According to r2SCAN+rVV10//rev-vdW-DF2, the BHF adsorbate on Rh(111) (remark: the same calculation in rev-vdW-DF2 missed its lab check; some starts fell apart, so it may be short-lived; the slab's lower magnetic state isn't used) has an energy of formation from BH3(g), HF(g) and H2(g) of -2.36 eV.

According to optB88-vdW//rev-vdW-DF2, MoCp adsorbed on Mo(110) precovered with 10.7 O per nm² (1.12 nm² cell) (remark: the same calculation in rev-vdW-DF2 missed its lab check on clean surfaces; the layer has a lower arrangement that the search missed) has a formation energy w.r.t. Mo(s) + CH4(g) + H2(g) of 4.74 eV.

According to optB88-vdW//rev-vdW-DF2, MoO(NH)(OH)Cl2 adsorbed on the Mo/N-terminated (001) surface of β-Mo2N (remark: the same calculation in rev-vdW-DF2 missed its lab check) has an E_form (ref. Mo(s), HCl(g), NH3(g), H2O(g), H2(g)) of -6.25 eV.

At the optB88-vdW//rev-vdW-DF2 level, the SiH2OH adsorbate on Ru(10-15) (remark: the same calculation in rev-vdW-DF2 missed its lab check; a bond is so stretched that an adsorbate may be little more than its pieces; some starts fell apart, so it may be short-lived) shows an energy of formation from H2O(g), SiH4(g) and H2(g) of -3.03 eV.

At the r2SCAN+rVV10//rev-vdW-DF2 level, PH2 adsorbed on Al/Ir-terminated IrAl(110) (remark: the same calculation in rev-vdW-DF2 missed its lab check) shows a reaction energy of formation from gaseous PH3 and gaseous H2 of -2.28 eV.

At the r2SCAN+rVV10//rev-vdW-DF2 level, CH3CH(CH)NCH adsorbed on Al/Co-terminated CoAl(110) (remark: the same calculation in rev-vdW-DF2 missed its lab check; the slab's lower magnetic state isn't used) shows an energy of formation from CH4(g), NH3(g) and H2(g) of 4.02 eV.

At the RPBE//rev-vdW-DF2 level, NiCl adsorbed on Ni-terminated δ-Ni2Si(100) (axes b < a < c) (remark: the same calculation in rev-vdW-DF2 missed its lab check) shows a formation energy w.r.t. Ni(s) + HCl(g) + H2(g) of -1.02 eV.

At the rev-vdW-DF2 level, the CCO adsorbate on Ir(211) (remark: this method missed its lab check) shows an energy of formation from CH4(g), H2O(g) and H2(g) of 2.63 eV.

At the rev-vdW-DF2 level, SiFCH3 surface species on an MoSi2(112) slab (tetragonal, Si-terminated) (remark: this method missed its lab check) shows a ΔE_f [CH4(g)/SiH4(g)/HF(g)/H2(g) reference] of -1.58 eV.

At the r²SCAN level, amorphous InGaZnO4 with one O atom replaced by N (relative to half a molecule each of N2 and O2, electron chemical potential at the CBM, O site with original nearest neighbours Ga at 1.85, 1.86 Å and Zn at 2.11 Å) (remark: a learned potential made the glass; not checked against measurements, and a related check on crystals missed; a single hole may be bound too weakly; one site in one model) shows a formation energy of the defect in the 0 charge state of 4.44 eV.

At the DD-PBE0 level, substitutional N on the O site in amorphous In-Ga-O (In:Ga = 3:1) (parent site O, CN = 4: Ga 2.01 Å, In 2.07 Å, In 2.08 Å, In 2.28 Å, Fermi level: CBM, references: ½N2, ½O2) (remark: a learned potential made the glass; not checked against measurements, and a related check on crystals missed; a single hole may be bound too weakly; one site in one model) shows a formation energy of the defect in the 0 charge state of 4.89 eV.

According to HISS, an interstitial O2 molecule in amorphous In-Ga-Zn oxide (In:Ga:Zn = 1:3:2) (at a site beside a void where it rests at charge 0 as a triplet O2 molecule, with O bonded to no metal, and O bonded to no metal, Fermi level at the conduction band minimum, against O2 gas) (remark: a learned potential made the glass; not checked against measurements, and a related check on crystals missed; without dispersion; one site in one model) has a formation energy of the defect in the 0 charge state of 0.74 eV, a formation energy of the defect in the -1 charge state of -0.33 eV and a formation energy of the defect in the -2 charge state of -1.19 eV.

At the r2SCAN+rVV10//rev-vdW-DF2 level, CHCHCHCHCHCHCCH adsorbed on θ-CuAl2(001) with Al termination (remark: the same calculation in rev-vdW-DF2 missed its lab check) shows a reaction energy of formation from gaseous CH4 and gaseous H2 of 9.52 eV.

At the r²SCAN level, an O vacancy near the interface of amorphous Al2O3 on amorphous InGaZnO4 (3.8 Å into the amorphous InGaZnO4 from interface 1, at a site bonded to 3 Ga, Fermi level at the VBM of amorphous InGaZnO4, against O2 molecules) (remark: one site in one model; a nearby site is lower; a lower state of another sort isn't counted; not converged with the cell's size; a lower structure may be missing; not checked against measurements) shows a formation energy, charge state +2 of 0.47 eV.

According to HSE, interstitial C near the interface of SiO2 with the polar 4H-SiC faces, (0001) and (000-1) (0.9 Å into the amorphous SiO2 from interface 1, the Si face, (0001), of 4H-SiC against SiO2, bonded to 1 C + 1 O + 1 Si at charge +2, bonded to 1 C + 2 Si at charge -2, Fermi level at the VBM of 4H-SiC, against graphite) (remark: one site in one model; not checked against measurements) has a formation energy, charge state +1 of 0.01 eV.

At the optB88-vdW//rev-vdW-DF2 level, CFCO adsorbed on Cu(111) (remark: the same calculation in rev-vdW-DF2 missed its lab check) shows a ΔE_f [H2O(g)/CH4(g)/HF(g)/H2(g) reference] of 5.03 eV.

According to DD-PBE0, N on O's site in amorphous Ga-Zn oxide (Ga:Zn = 5:1) (at an O site originally bonded to Ga at 1.84 Å, Ga at 1.86 Å, Zn at 2.03 Å, Fermi level at the conduction band minimum, against ½N2 and ½O2) (remark: a learned potential made the glass; not checked against measurements, and a related check on crystals missed; a single hole may be bound too weakly; one site in one model) has a formation energy of the defect in the 0 charge state of 4.60 eV.